DFT results

a-SiO2 with an OH site density of 4.1 sites/nm², reaction O-H* + Hf(OiPr)4 → O-Hf(OiPr)3* + iPrOH (Hf(OiPr)4 = tetraisopropoxohafnium) at a full inhibitor layer of (dimethylamino)trimethylsilane (bound by SiMe3(NMe2) + H* → SiC3H9* + C2H7N; 2.8 per nm²), A = 1.45 nm², P = 10 Pa | transition-state theory on HSE06-D3(BJ)//r²SCAN+rVV10 (remark: not checked against measurements; one patch of a glass that a learned potential made; the slab has a lower form; with estimated vibrations) | log10 of the site-normalised net rate (s⁻¹) at 150 °C, parallel reactions not considered: -12.9 | log10 of the site-normalised net rate (s⁻¹) at 250 °C, parallel reactions not considered: -11.7 | log10 of the site-normalised net rate (s⁻¹) at 350 °C, parallel reactions not considered: -10.9
a-HfO2 with an OH site density of 6.7 sites/nm², reaction O-H* + HfCp2Me2 → O-Hf(C5H5)2Me* + CH4 (HfCp2Me2 = bis(cyclopentadienyl)dimethylhafnium) at a full inhibitor layer of bis(dimethylamino)dimethylsilane (bound by SiMe2(NMe2)2 + H* → SiC4H12N* + C2H7N; 1.7 per nm²), A = 1.19 nm², P = 10 Pa | transition-state theory on ωB97M-V//r²SCAN+rVV10 (remark: not checked against measurements; one patch of a glass that a learned potential made; with estimated vibrations) | log10 of the site-normalised net rate (s⁻¹) at 150 °C, parallel reactions not considered: -18.4 | log10 of the site-normalised net rate (s⁻¹) at 250 °C, parallel reactions not considered: -15.4 | log10 of the site-normalised net rate (s⁻¹) at 350 °C, parallel reactions not considered: -13.3
Mo native oxide, modeled as a-MoO3 with 4.1 OH/nm², reaction Ru(dmpd)2 → Ru(dmpd)* + dmpd* (Ru(dmpd)2 = bis(2,4-dimethylpentadienyl)ruthenium), A = 1.46 nm², P = 10 Pa | transition-state theory on rev-vdW-DF2//r²SCAN+rVV10 (remark: this method missed its lab check on sticking probabilities; a structure isn't fully relaxed; from a constrained structure, not a true saddle; includes a surface proton's move; its electronic state is in doubt; one patch of a glass that a learned potential made; the product can fall back, so it assumes a further step that takes 1 s; with estimated vibrations) | log10 of the site-normalised net rate (s⁻¹) at 150 °C, parallel reactions not considered: -20.4 | log10 of the site-normalised net rate (s⁻¹) at 250 °C, parallel reactions not considered: -20.0 | log10 of the site-normalised net rate (s⁻¹) at 350 °C, parallel reactions not considered: -19.7 | log10 of the site-normalised net rate (s⁻¹) at 450 °C, parallel reactions not considered: -19.5
amorphous Si3N4 surface with 4.3 NH2 nm⁻² and 4.3 NH nm⁻², reaction N-H* + MoF6 → N-MoF5* + HF at a full inhibitor layer of acetic acid (bound by AcOH + NH2* → C2H3O2* + NH3; 4.3 per nm²), less one molecule per cell,, A = 1.16 nm², P = 10 Pa | transition-state theory on optB88-vdW//r²SCAN+rVV10 (remark: not checked against measurements; its edge-sharing tetrahedra may be unusually reactive; one patch of a glass that a learned potential made; the slab has a lower form; with estimated vibrations) | log10 of the site-normalised net rate (s⁻¹) at 250 °C, parallel reactions not considered: -4.2 | log10 of the site-normalised net rate (s⁻¹) at 400 °C, parallel reactions not considered: -3.3 | log10 of the site-normalised net rate (s⁻¹) at 550 °C, parallel reactions not considered: -2.7